Simulation summary

RPBE predicts that a single Nb adatom on the Fe(100) surface (remark: functionals disagree on its spin) has a shortest distance to an Fe atom at the transition state of the lowest-barrier hop of 2.20 angstrom, an elevation above the unadsorbed surface's outermost atom at the activated state of the easiest hop of 1.14 angstrom, a net Bader charge at the saddle point of the lowest-energy hopping path of 0.47 e and an adatom local spin magnetic moment, magnitude, by Hirshfeld analysis at the saddle of the minimum-barrier hop of 1.10 Bohr magnetons.